Computed values

Mg2CaNP (space group P4/mmm, #123) by DFT-LDA → onset of strong absorption (10 per μm) 1.497 eV, reflectance at 589 nm 34.31 %, refractive index at 589 nm 3.663, extinction coefficient at 589 nm 0.750, refractive index at 193 nm 1.474, extinction coefficient at 193 nm 1.874
Cu2BiYO4 (space group P-3m1, #164), 1/1 superlattice by CAM-B3LYP → onset of strong absorption (10 per μm) 6.835 eV, reflectance at 589 nm 9.803 %, refractive index at 589 nm 1.912, extinction coefficient at 589 nm 0.000, refractive index at 193 nm 2.401, extinction coefficient at 193 nm 0.016
Pb6SiO8 (space group F-43m, #216) by HSE06 hybrid DFT → onset of strong absorption (10 per μm) 4.096 eV, reflectance at 589 nm 13.20 %, refractive index at 589 nm 2.141, extinction coefficient at 589 nm 0.000, refractive index at 193 nm 1.856, extinction coefficient at 193 nm 1.311
RbIO3 (space group Pmn21) by DFT (PBEsol) (remark: doubtful) → onset of strong absorption (10 per μm) 3.110 eV, reflectance at 589 nm 15.95 %, refractive index at 589 nm 2.330, extinction coefficient at 589 nm 0.001, extinction coefficient at 193 nm 0.784
beryllium telluride (BeTe) (space group P42/mnm, #136) by mBJ → onset of strong absorption (10 per μm) 4.148 eV, reflectance at 589 nm 20.79 %, refractive index at 589 nm 2.676, extinction coefficient at 589 nm 0.000, refractive index at 193 nm 1.843, extinction coefficient at 193 nm 2.900 [experiment: BeTe (F-43m): refractive index 2.65 (at 589 nm)]
SrKSb (space group P4/nmm, #129) by WC → onset of strong absorption (10 per μm) 1.821 eV, reflectance at 589 nm 32.58 %, refractive index at 589 nm 3.486, extinction coefficient at 589 nm 0.747, refractive index at 193 nm 0.905, extinction coefficient at 193 nm 1.121
AgYF4 (space group P4/mmm, #123), with the lattice vectors of LaAgF4 by DFT (PBEsol) → onset of strong absorption (10 per μm) 5.309 eV, reflectance at 589 nm 6.361 %, refractive index at 589 nm 1.675, extinction coefficient at 589 nm 0.000, refractive index at 193 nm 1.925, extinction coefficient at 193 nm 0.326
NaRb2AsCl6 (space group Fm-3m, #225) by evGW0@r2SCAN → onset of strong absorption (10 per μm) 5.592 eV, reflectance at 589 nm 7.991 %, refractive index at 589 nm 1.788, extinction coefficient at 589 nm 0.000, refractive index at 193 nm 2.365, extinction coefficient at 193 nm 1.192
potassium bismuth sulfide (KBiS2) (space group P-3m1, #164) by DFT (PBEsol) → onset of strong absorption (10 per μm) 2.227 eV, reflectance at 589 nm 35.08 %, refractive index at 589 nm 3.887, extinction coefficient at 589 nm 0.256, refractive index at 193 nm 0.929, extinction coefficient at 193 nm 1.097
ZnSnSe2 (space group Pmmn, #59) by r2SCAN meta-GGA (remark: doubtful) → onset of strong absorption (10 per μm) 1.411 eV, extinction coefficient at 589 nm 2.070
InKF2Cl2 (space group P4/mmm, #123) by HSE06 hybrid DFT → onset of strong absorption (10 per μm) 6.223 eV, reflectance at 589 nm 4.665 %, refractive index at 589 nm 1.551, extinction coefficient at 589 nm 0.000, refractive index at 193 nm 1.770, extinction coefficient at 193 nm 0.177
Cs2RbOCl (space group P4/mbm, #127) by RS-DDH → onset of strong absorption (10 per μm) 5.180 eV, reflectance at 589 nm 6.109 %, refractive index at 589 nm 1.657, extinction coefficient at 589 nm 0.000, refractive index at 193 nm 1.749, extinction coefficient at 193 nm 0.260
Rb2K2SSe (space group P4mm, #99) by B1WC → onset of strong absorption (10 per μm) 3.820 eV, reflectance at 589 nm 10.43 %, refractive index at 589 nm 1.954, extinction coefficient at 589 nm 0.000, refractive index at 193 nm 1.578, extinction coefficient at 193 nm 1.062
Na2RbOCl (space group P4/mbm, #127) by DFT (PBEsol) → onset of strong absorption (10 per μm) 3.686 eV, reflectance at 589 nm 9.470 %, refractive index at 589 nm 1.860, extinction coefficient at 589 nm 0.196, refractive index at 193 nm 1.752, extinction coefficient at 193 nm 0.603
InSb2O4Br (space group P4/mmm, #123) by r2SCAN+D4 → onset of strong absorption (10 per μm) 3.178 eV, reflectance at 589 nm 20.70 %, refractive index at 589 nm 2.669, extinction coefficient at 589 nm 0.037, refractive index at 193 nm 1.916, extinction coefficient at 193 nm 2.055
LiSr2NSe (space group P4/mmm) by HSE06 hybrid DFT → onset of strong absorption (10 per μm) 2.955 eV, reflectance at 589 nm 18.02 %, refractive index at 589 nm 2.467, extinction coefficient at 589 nm 0.129, refractive index at 193 nm 1.952, extinction coefficient at 193 nm 1.206
RbYO2 (space group R-3m, #166) by DFT (PBEsol) → onset of strong absorption (10 per μm) 4.334 eV, reflectance at 589 nm 11.28 %, refractive index at 589 nm 2.002, extinction coefficient at 589 nm 0.121, refractive index at 193 nm 1.856, extinction coefficient at 193 nm 0.869
alpha-sodium aluminate by r2SCAN meta-GGA → onset of strong absorption (10 per μm) 6.569 eV, reflectance at 589 nm 6.172 %, refractive index at 589 nm 1.661, extinction coefficient at 589 nm 0.000, refractive index at 193 nm 1.919, extinction coefficient at 193 nm 0.133 [experiment: NaAlO2 (Pna21): refractive index 1.566 (at 589 nm)]
MgKCsSe2 (space group I-4m2, #119) by HSE12 → onset of strong absorption (10 per μm) 3.760 eV, reflectance at 589 nm 12.55 %, refractive index at 589 nm 2.098, extinction coefficient at 589 nm 0.000, refractive index at 193 nm 1.858, extinction coefficient at 193 nm 1.358
K2OsZnC6N6 (space group Fm-3m) by DFT (PBEsol) → onset of strong absorption (10 per μm) 4.432 eV, reflectance at 589 nm 9.699 %, refractive index at 589 nm 1.905, extinction coefficient at 589 nm 0.000, refractive index at 193 nm 1.732, extinction coefficient at 193 nm 0.310
Ag2SrSe2 (space group I4/mmm, #139) by r2SCAN meta-GGA → onset of strong absorption (10 per μm) 2.096 eV, reflectance at 589 nm 31.44 %, refractive index at 589 nm 3.481, extinction coefficient at 589 nm 0.478, refractive index at 193 nm 2.178, extinction coefficient at 193 nm 1.971
IrKRb2O6 (space group Fm-3m, #225) by MS0 → onset of strong absorption (10 per μm) 1.555 eV, reflectance at 589 nm 58.65 %, refractive index at 589 nm 2.592, extinction coefficient at 589 nm 3.489, refractive index at 193 nm 2.188, extinction coefficient at 193 nm 0.040
AlIrHfCa (space group F-43m, #216) by r2SCAN meta-GGA → onset of strong absorption (10 per μm) 1.920 eV, reflectance at 589 nm 61.21 %, refractive index at 589 nm 7.287, extinction coefficient at 589 nm 2.542, refractive index at 193 nm 1.297, extinction coefficient at 193 nm 2.121
YSeCl (space group F-43m), on the lattice of LaSeCl by r2SCAN meta-GGA → onset of strong absorption (10 per μm) 3.428 eV, reflectance at 589 nm 18.29 %, refractive index at 589 nm 2.494, extinction coefficient at 589 nm 0.000, refractive index at 193 nm 1.745, extinction coefficient at 193 nm 1.159